{"compound": "bare Mo(110) vs. a-SiO2 (4.1 OH/nm²)", "system": "initial uptake of MoCl5 after the inhibitor N,N-dimethylaniline (100 Pa; a layer with a one-molecule gap in each cell wherever it stays), precursor pressure of 10 Pa", "method": "transition-state theory on r2SCAN+rVV10 (no better than guessing on published processes)", "remark": "this method missed its lab check on sticking probabilities; first steps on ideal surfaces, not a film's selectivity; one patch of a glass that a learned potential made; the slab has a lower form; this approach missed its lab check on selectivity; uptake on Mo(110) may be too high; uptake on SiO2 may be too low", "log10 of the uptake selectivity for Mo(110) over SiO2 (ratio of rates) at 250 °C": 1.0, "log10 of the uptake selectivity for Mo(110) over SiO2 (ratio of rates) at 400 °C": 1.8, "log10 of the uptake selectivity for Mo(110) over SiO2 (ratio of rates) at 550 °C": 2.2}